Computed values

compound; symmetry; case; method; work function Φ [eV]
VCo2B4; Immm; (101) surface, no spin; DFT (r2SCAN); 4.99
Ti₃ZnO(011) slab; Cmcm; -; DFT (r2SCAN); 3.76